Computed values

compound	system	method	remark	log k (base 10, k in s⁻¹) for the surface reaction from the adsorbed state at 400 °C
bare Mo(110)	reaction MoO2Cl2 → MoO2Cl2* (between the inhibitors) at a full inhibitor layer of butanethiol (bound by BuSH → C4H9S* + ½ H2; 5.9 per nm²), less one molecule per cell,, 1.54 nm² cell, gas at 10 Pa	transition-state theory on optB88-vdW//r2SCAN+rVV10	not checked against measurements; from a constrained structure, not a true saddle; the adsorbed precursor is ionized, so this holds only at about one per cell; the top may be a constrained point on the way into the layer; with estimated vibrations	9.6